Computed values

- orthorhombic BaPtTlSn<sub>2</sub> (Imm2): DFT-r2SCAN lowest zone-centre optic mode frequency (negative when imaginary) 44.75 1/cm
- tetragonal Cu<sub>3</sub>Sc<sub>3</sub>SiSe<sub>8</sub> (P-4), -3.6% biaxial strain in the (001) plane, other dimensions held: PET-OMAD-S (machine-learned potential) lowest zone-centre optic mode frequency (negative when imaginary) -33.40 1/cm